Computed values

## In2AlP2As (space group P3m1)
DFT (PBE) results
polycrystalline shear wave velocity: 2.806 km/s
Debye characteristic temperature from elastic data: 316.1 K

## WZ aluminum arsenide
DFT (PBEsol) results
polycrystalline shear wave velocity: 3.239 km/s
Debye characteristic temperature from elastic data: 378.3 K
experiment: AlAs (sphalerite, F-43m): Debye temperature 400 K

## AlGa3SbP3 (space group R3m)
DFT (PBEsol) results
polycrystalline shear wave velocity: 3.215 km/s
Debye characteristic temperature from elastic data: 378.6 K

## BAlAsSb (space group P3m1)
DFT (PBE) results
polycrystalline shear wave velocity: 3.393 km/s
Debye characteristic temperature from elastic data: 404.7 K